First-principles data

## the aqueous cleavage of the Si-N bond of Si(NHSiH3)3-NH2 (a cluster model of silicon nitride) by water (helped by H2PO4⁻), 3 further explicit waters, etchant at 1 mol/L, associative path
LC-ωPBE-D3(BJ)/SMD//B3LYP-D4 results
remark: this method missed its lab check; the change with temperature is unreliable; another of the molecules may react from a side branch more easily; ωB97M-V's Si-N barriers are far below those from measured etch rates
log10 of the Eyring rate per bond in s⁻¹ (80 °C, 1 mol/L of etchant): 5.2

## aqueous cleavage of the Si-Si bond of SiH-Si at a corner of a ten-atom cage cut from silicon and capped with H, as on a (111) face (a cluster model of silicon) by acid hydrolysis with H3O⁺, with 3 extra water molecules treated explicitly, 1 mol L⁻¹ etchant, direct pathway involving no adduct
LC-ωPBE-D3(BJ)/SMD//B3LYP-D4 results
remark: this method missed its lab check; the change with temperature is unreliable; probably too high, as the hydronium must stay beside the bond
log10 of the Eyring rate per bond in s⁻¹ (80 °C, 1 mol/L of etchant): -19.0
log10 of the Eyring rate per bond in s⁻¹ (160 °C, 1 mol/L of etchant): -14.9

## cleavage of the Si–Ge bond by aqueous OH⁻ in the SiH(GeH3)(SiH3)-GeH3 cluster model of SiGe, associative pathway, 3 additional explicit waters, etchant concentration 1 mol/L
r²SCAN-D4/SMD//B3LYP-D4 results
remark: this method missed its lab check; the change with temperature is unreliable; ωB97M-V's barriers for Ge and SiGe are far above those from measured etch rates
log10 of the Eyring rate per bond in s⁻¹ (80 °C, 1 mol/L of etchant): 3.6

## neutral Ti–O bond hydrolysis in Ti(OH)3–OTi(OH)3 (TiO2 cluster model) in water, no added explicit waters, c(etchant) = 1 mol dm⁻³, via hydrolysis
ωB97M-V/C-PCM//B3LYP-D4 results
remark: this method missed its lab check; the change with temperature is unreliable; the metal has fewer neighbors than in many solids, so may react far more easily than its film; the metal may hold too few waters; ωB97M-V's barriers on metals are below measured ones; forms with a further bridge, which can be much lower, were left out
log10 of the Eyring rate per bond in s⁻¹ (80 °C, in pure water): 5.4
log10 of the Eyring rate per bond in s⁻¹ (160 °C, in pure water): 5.9

## H3O⁺-mediated Si–N hydrolysis in the SiN_x cluster model Si(NHSiH3)(OH)2-NHSiH3 in aqueous acid, associative pathway, 3 additional explicit waters, etchant concentration 1 mol/L
LC-ωPBE-D3(BJ)/SMD//B3LYP-D4 results
remark: this method missed its lab check; ωB97M-V's Si-N barriers are far below those from measured etch rates
log10 of the Eyring rate per bond in s⁻¹ (25 °C, 1 mol/L of etchant): 4.4

## the aqueous cleavage of the Al-P bond of Al(OH)2(H2O)-PH2 (a cluster model of AlP) by OH⁻, 3 further explicit waters, etchant at 1 mol/L, hydrolysis
PBE0-D3(BJ)/SMD//B3LYP-D4 results
remark: this method missed its lab check; the change with temperature is unreliable; the metal has fewer neighbors than in many solids, so may react far more easily than its film; the metal may hold too few waters; ωB97M-V's barriers on metals are below measured ones
log10 of the Eyring rate per bond in s⁻¹ (80 °C, 1 mol/L of etchant): 7.7

## Si-N bond scission by aqueous H3PO4 in SiF3-NHSiH3 (a model cluster for Si3N4), microsolvated with 1 extra H2O, 1 mol·L⁻¹ etchant, associative (via adduct)
DLPNO-CCSD(T)/CBS//B3LYP-D4 plus ωB97M-V/SMD solvation results
remark: this method missed its lab check; the change with temperature is unreliable; ωB97M-V's Si-N barriers are far below those from measured etch rates
log10 of the Eyring rate per bond in s⁻¹ (80 °C, 1 mol/L of etchant): 5.6
log10 of the Eyring rate per bond in s⁻¹ (160 °C, 1 mol/L of etchant): 5.4

## Ga–P bond oxidation in Ga(OH)2(H2O)-PH2 (GaP cluster model) by aqueous H2O2, stepwise oxidation, etchant concentration 1 mol/L, no extra explicit H2O
PBE0-D3(BJ)/SMD//B3LYP-D4 results
remark: this method missed its lab check; the change with temperature is unreliable; B3LYP-D4 and ωB97M-V disagree, so the saddle may be misplaced; the metal has fewer neighbors than in many solids, so may react far more easily than its film; the metal may hold too few waters; ωB97M-V's barriers on metals are below measured ones
log10 of the Eyring rate per bond in s⁻¹ (80 °C, 1 mol/L of etchant): -0.6

## the aqueous cleavage of the Si-O bond of Si(CH2OH)(OH)2-OSiH3 (a cluster model of a low-k film or a silane's monolayer) by HF2⁻, 3 further explicit waters, etchant at 1 mol/L, associative path
ωB97M-V/C-PCM//B3LYP-D4 results
remark: this method missed its lab check; the change with temperature is unreliable
log10 of the Eyring rate per bond in s⁻¹ (80 °C, 1 mol/L of etchant): 5.3

## Si–C bond-breaking reaction of Si(OH)F2-CH2SiH3 (a cluster modeling SiC or SiCO) with NH2O⁻ in water, associative pathway, 3 additional explicit waters, etchant concentration 1 mol/L
r²SCAN-D4/SMD//B3LYP-D4 results
remark: this method missed its lab check; the change with temperature is unreliable
log10 of the Eyring rate per bond in s⁻¹ (80 °C, 1 mol/L of etchant): -2.7

## aqueous cleavage of the Si-O bond of Si(OH)3-OPO(OH)2 (a cluster model of phosphosilicate glass) by two HF, 3 extra explicit H2O, [preassociated etchant] = 1 M, associative mechanism
LC-ωPBE-D3(BJ)/SMD//B3LYP-D4 results
remark: this method missed its lab check; the change with temperature is unreliable
log10 of the Eyring rate per bond in s⁻¹ (80 °C, 1 mol/L of preassociated etchant): 7.0

## aqueous-phase Si–O bond scission in the SiO2 cluster model Si(OSiH3)3-OH by HO2⁻ without O–O cleavage in the anion, associative pathway, 3 additional explicit waters, etchant concentration 1 mol/L
ωB97M-V/SMD//B3LYP-D4 results
remark: this method missed its lab check
log10 of the Eyring rate per bond in s⁻¹ (25 °C, 1 mol/L of etchant): 0.7
log10 of the second-order Eyring rate constant per bond in L mol⁻¹ s⁻¹ (25 °C, dilute limit): 3.8

## F⁻-induced Ti–O bond scission in the TiO2 model cluster Ti(OH)3-OTi(OH)3 in water, 3 added explicit waters, c(etchant) = 1 mol/L, via initial addition of the new group to the metal
ωB97M-V/C-PCM//B3LYP-D4 results
remark: this method missed its lab check; the metal has fewer neighbors than in many solids, so may react far more easily than its film; the metal may hold too few waters; ωB97M-V's barriers on metals are below measured ones; forms with a further bridge, which can be much lower, were left out
log10 of the Eyring rate per bond in s⁻¹ (25 °C, 1 mol/L of etchant): 3.9

## reaction of HF with Ge(SiH3)(OH)2–SiH3 (model compound for SiGe) that cleaves the Ge–Si linkage in aqueous solution, 1 additional explicit water molecule(s), etchant 1 mol/L, direct mechanism without adduct
PBE0-D3(BJ)/SMD//B3LYP-D4 results
remark: this method missed its lab check; the change with temperature is unreliable; ωB97M-V's barriers for Ge and SiGe are far above those from measured etch rates
log10 of the Eyring rate per bond in s⁻¹ (80 °C, 1 mol/L of etchant): -16.0

## aqueous F⁻/NH4⁺ cleavage of the Ge–Ge bond in GeH2(OH)–GeH3, a cluster model for germanium, 3 extra explicit H2O, [preassociated etchant] = 1 M, associative mechanism
ωB97M-V/C-PCM//B3LYP-D4 results
remark: this method missed its lab check; the change with temperature is unreliable; ωB97M-V's barriers for Ge and SiGe are far above those from measured etch rates
log10 of the Eyring rate per bond in s⁻¹ (80 °C, 1 mol/L of preassociated etchant): -6.2

## cleavage of the Ge–Ge bond in Ge(GeH3)(OH)2-GeH3 (Ge cluster model) by HF in aqueous solution, associative pathway, 4 additional explicit waters, etchant concentration 1 mol/L
ωB97M-V/C-PCM//B3LYP-D4 results
remark: this method missed its lab check; the change with temperature is unreliable; ωB97M-V's barriers for Ge and SiGe are far above those from measured etch rates
log10 of the Eyring rate per bond in s⁻¹ (80 °C, 1 mol/L of etchant): -9.4

## reaction of HF with MoO2(OH)–OMoO2OH (model compound for MoO3) that cleaves the Mo–O linkage in aqueous solution, 4 added explicit waters, c(etchant) = 1 mol/L, via initial addition of the new group to the metal
ωB97M-V/C-PCM//B3LYP-D4 results
remark: this method missed its lab check; the change with temperature is unreliable; the metal has fewer neighbors than in many solids, so may react far more easily than its film; the metal may hold too few waters; ωB97M-V's barriers on metals are below measured ones; forms with a further bridge, which can be much lower, were left out
log10 of the Eyring rate per bond in s⁻¹ (80 °C, 1 mol/L of etchant): 4.8

## F⁻-induced Zr–N scission under aqueous conditions in the ZrF3-NHZr(OH)3 cluster model of an oxidized zirconium nitride surface, 3 added explicit waters, c(etchant) = 1 mol/L, via initial addition of the new group to the metal
PBE0-D3(BJ)/SMD//B3LYP-D4 results
remark: this method missed its lab check; the metal has fewer neighbors than in many solids, so may react far more easily than its film; the metal may hold too few waters; ωB97M-V's barriers on metals are below measured ones; forms with a further bridge, which can be much lower, were left out
log10 of the Eyring rate per bond in s⁻¹ (25 °C, 1 mol/L of etchant): 0.4

## aqueous-phase attack of the OH⁻ ion that cleaves the Si–N bond of Si(NH2)3-NH2 (a cluster representing silicon nitride), associative pathway, 2 additional explicit waters, etchant concentration 1 mol/L
ωB97M-V/C-PCM//B3LYP-D4 results
remark: this method missed its lab check; the change with temperature is unreliable; ωB97M-V's Si-N barriers are far below those from measured etch rates
log10 of the Eyring rate per bond in s⁻¹ (80 °C, 1 mol/L of etchant): 1.2

## wet acid-etch step hydrolysing the Sc-O bond of Sc(OH)2(H2O)-OSi(OH)3, a cluster model of Sc silicate, with H3O⁺ in water, with 3 extra water molecules treated explicitly, 1 mol L⁻¹ etchant, via hydrolysis
LC-ωPBE-D3(BJ)/SMD//B3LYP-D4 results
remark: this method missed its lab check; the change with temperature is unreliable; the metal has fewer neighbors than in many solids, so may react far more easily than its film; the metal may hold too few waters; ωB97M-V's barriers on metals are below measured ones; forms with a further bridge, which can be much lower, were left out
log10 of the Eyring rate per bond in s⁻¹ (80 °C, 1 mol/L of etchant): 4.7
log10 of the Eyring rate per bond in s⁻¹ (160 °C, 1 mol/L of etchant): 6.0

## Si-N bond scission by aqueous HF in Si(NH2)3-NH2 (a model cluster for Si3N4), associative pathway, 4 additional explicit waters, etchant concentration 1 mol/L
DLPNO-CCSD(T)/CBS//B3LYP-D4 plus ωB97M-V/SMD solvation results
remark: this method missed its lab check; the change with temperature is unreliable; ωB97M-V's Si-N barriers are far below those from measured etch rates
log10 of the Eyring rate per bond in s⁻¹ (80 °C, 1 mol/L of etchant): 8.6

## aqueous cleavage of the Si-Ge bond of SiH2-Ge on an edge of a ten-atom cage cut from silicon and capped with H, as on a (100) face, with Si elsewhere (a cluster model of SiGe) by water, in neat water with 3 additional explicit waters, direct route without adduct formation
ωB97M-V/C-PCM//B3LYP-D4 results
remark: this method missed its lab check; the change with temperature is unreliable; ωB97M-V's barriers for Ge and SiGe are far above those from measured etch rates
log10 of the Eyring rate per bond in s⁻¹ (80 °C, in pure water): -5.0
log10 of the Eyring rate per bond in s⁻¹ (160 °C, in pure water): -3.2

## Si(OSiH3)2(OH)-OH + NH4⁺/F⁻ (aqueous Si–O cleavage, SiO2 cluster model), 3 extra explicit H2O, [preassociated etchant] = 1 M, associative mechanism
PBE0-D3(BJ)/SMD//B3LYP-D4 results
remark: this method missed its lab check; the change with temperature is unreliable
log10 of the Eyring rate per bond in s⁻¹ (80 °C, 1 mol/L of preassociated etchant): 1.9

## aqueous cleavage of the Si-O bond of the silicon oxynitride cluster model Si(NH2)2(OH)-OSiH3 by HF with H3PO4, 3 extra explicit H2O, [preassociated etchant] = 1 M, associative mechanism
r²SCAN-D4/SMD//B3LYP-D4 results
remark: this method missed its lab check; the change with temperature is unreliable; probably overstates the barrier, as another protonated group would leave first
log10 of the Eyring rate per bond in s⁻¹ (80 °C, 1 mol/L of preassociated etchant): 3.8
log10 of the Eyring rate per bond in s⁻¹ (160 °C, 1 mol/L of preassociated etchant): 5.4